Computed values

* Lu11Sn10 (I4/mmm): r2SCAN meta-GGA shear modulus 39 GPa, elastic modulus 100 GPa
* tetradymite-type Sb2Te2Se (R-3m): r2SCAN+D4 shear modulus 18 GPa, elastic modulus 45 GPa